crystal & system & method & remark & Hf 4f7/2 BE (vs. E_vac of the adsorbate-free surface, one-point calibration to experiment) [eV] \\
\hline
hydroxylated α-cristobalite SiO2(101) (single silanols, 4.9 OH/nm²) & Hf atom (in a molecule with no bond to the surface; bonded to 12 C) of intact adsorbed HfCp2Me2, coverage 0.61 per nm² & HSE06 ΔSCF on r²SCAN+rVV10 geometries & its lab check passed, but had no case like this; its calibration, in a metal, may not carry over; less sure for a transition metal in a compound & 20.56 \\
fluorinated (-111) surface of monoclinic HfO2 with 18.3 F atoms per nm² & surface Hf atom (bonded to 3 O and 4 F, and to Cl of the adsorbate; 2.1 Å below the adsorbate-free surface's top heavy atom) beside intact adsorbed AlMe2Cl, coverage 0.76 per nm² & HSE06 ΔSCF on r²SCAN+rVV10 geometries & its lab check passed, but had no case like this; the surface is metastable, as it has a lower form; its calibration, in a metal, may not carry over; a bond of the surface opens; less sure, as electrons probably drifted into a level that the hole pulls down; less sure for a transition metal in a compound & 25.00 \\
bare amorphous InGaZnO4 & Hf atom (in C4H12HfN2; bonded to 2 N, and to 3 O of the surface) of the adsorbed product of the step Hf(NMe2)3* → Hf(NMe2)2* + NMe2* (earlier: Hf(NMe2)4 dissociates at its bond to NMe2), coverage 0.86 per nm² & r²SCAN ΔSCF on r²SCAN+rVV10 geometries & its lab check passed, but had no case like this; one small patch, and a learned potential made the glass; its calibration, in a metal, may not carry over; the product may have lower forms; less sure for a transition metal in a compound & 21.22 \\
hydroxylated (111)-oriented slab of bixbyite In2O3 with 3.4 bridged OH groups per nm² & Hf atom (in C12H33HfN4; bonded to 4 N, and to O of the surface) of reacted Hf(NEtMe)4 (turned into C12H33HfN4 (with H from the slab, on O)), coverage 0.56 per nm² & PBEsol ΔSCF on r²SCAN+rVV10 geometries & its lab check passed, but had no case like this; its calibration, in a metal, may not carry over; other products may be lower; less sure for a transition metal in a compound & 20.03 \\